Computed values

Ba2HgO6W [Fm-3m, cubic] / a calculation of effective masses (r2SCAN on HSE06's structure, without spin-orbit coupling) / mean hole effective mass m_h* 0.64 m₀ / electron density-of-states effective mass 0.75 m₀ / minimum directional electron effective mass 0.37 m₀ / m*_e along the heaviest axis 0.37 m₀ / interband spacing to the next-higher band at the electron band edge 0.41 eV / hole density-of-states effective mass 7.60 m₀
Cs2Hg3S8Sn2 [P-1, triclinic] / r2SCAN+rVV10, averaged at 300 K / mean hole effective mass m_h* 1.62 m₀
Na2VBr2Cl2 [Cmmm] / r2SCAN+U+rVV10, averaged at 300 K / mean hole effective mass m_h* 19.84 m₀
beta-strontium carbodiimide / r2SCAN+rVV10, averaged at 300 K / mean hole effective mass m_h* 1.13 m₀
As3Ba4Cd2Sb [Cm, monoclinic] / r2SCAN+rVV10, averaged at 300 K / mean hole effective mass m_h* 0.40 m₀
CaN2Sn [R-3m, rhombohedral] / a calculation of effective masses (r2SCAN on HSE06's structure, without spin-orbit coupling) / mean hole effective mass m_h* 0.78 m₀ / electron density-of-states effective mass 0.21 m₀ / minimum directional electron effective mass 0.21 m₀ / m*_e along the heaviest axis 0.23 m₀ / interband spacing to the next-higher band at the electron band edge 2.30 eV / r2SCAN DOS effective mass of holes 4.04 m₀
LiHgSeBr [Pmm2] / a calculation of effective masses (r2SCAN on HSE06's structure, without spin-orbit coupling) / mean hole effective mass m_h* 0.36 m₀ / electron density-of-states effective mass 0.26 m₀ / minimum directional electron effective mass 0.12 m₀ / m*_e along the heaviest axis 0.51 m₀ / interband spacing to the next-higher band at the electron band edge 1.63 eV / hole density-of-states effective mass 1.06 m₀
SrBe3O4 [P-62c] / r2SCAN, averaged at 300 K / mean hole effective mass m_h* 2.00 m₀
Cu3In3Se4Br4 [P-4] / r2SCAN+rVV10, averaged at 300 K / mean hole effective mass m_h* 1.26 m₀
CaGeO5Si [C2/c, monoclinic] / a calculation of effective masses (r2SCAN on HSE06's structure, without spin-orbit coupling) / mean hole effective mass m_h* 3.10 m₀ / electron density-of-states effective mass 0.47 m₀ / minimum directional electron effective mass 0.43 m₀ / m*_e along the heaviest axis 0.54 m₀ / interband spacing to the next-higher band at the electron band edge 2.57 eV / hole density-of-states effective mass 8.06 m₀
alpha-zinc aluminum sulfide / r2SCAN+rVV10, averaged at 300 K / mean hole effective mass m_h* 0.73 m₀
Cl2NbSe2Ta [Pmn2_1, orthorhombic] / r2SCAN, averaged at 300 K / mean hole effective mass m_h* 0.76 m₀
MoSeTe [P-3m1, trigonal] / r2SCAN+D4, averaged at 300 K / mean hole effective mass m_h* 1.26 m₀
LiCuTeI6 [R3] / r2SCAN+rVV10, averaged at 300 K / mean hole effective mass m_h* 2.03 m₀
ZnInO(BO3) [C2/m] / r2SCAN, averaged at 300 K / mean hole effective mass m_h* 2.16 m₀
Cd5Cl10Se4Zr2 [P2, monoclinic] / r2SCAN+rVV10, averaged at 300 K / mean hole effective mass m_h* 0.84 m₀
Cl4Rb2Se [P4/mmm, tetragonal] / r2SCAN+rVV10, averaged at 300 K / mean hole effective mass m_h* 2.73 m₀
strontium tellurate [P2/c, monoclinic] / a calculation of effective masses (r2SCAN on HSE06's structure, without spin-orbit coupling) / mean hole effective mass m_h* 3.05 m₀ / electron density-of-states effective mass 0.55 m₀ / minimum directional electron effective mass 0.50 m₀ / m*_e along the heaviest axis 0.64 m₀ / interband spacing to the next-higher band at the electron band edge 2.12 eV / hole density-of-states effective mass 3.85 m₀
BiMg3Br3 [Pm-3m] / r2SCAN+rVV10, averaged at 300 K / mean hole effective mass m_h* 0.62 m₀
zinc selenogallate [C2/m, monoclinic] / a calculation of effective masses (r2SCAN on HSE06+D3's structure, without spin-orbit coupling) / mean hole effective mass m_h* 0.64 m₀ / electron density-of-states effective mass 1.92 m₀ / minimum directional electron effective mass 0.41 m₀ / m*_e along the heaviest axis 1.64 m₀ / interband spacing to the next-higher band at the electron band edge 0.08 eV / hole density-of-states effective mass 1.78 m₀
MgNaSb [P4/nmm, tetragonal] / r2SCAN, averaged at 300 K / mean hole effective mass m_h* 0.47 m₀
caesium tin iodide [Pmmm, orthorhombic] / r2SCAN, averaged at 300 K / mean hole effective mass m_h* 0.291 m₀
Ba2FeNbO6 [P4/mmm] / r2SCAN, averaged at 300 K / mean hole effective mass m_h* 0.70 m₀
Zn2P2Se6 [C2/m] / r2SCAN, averaged at 300 K / mean hole effective mass m_h* 0.62 m₀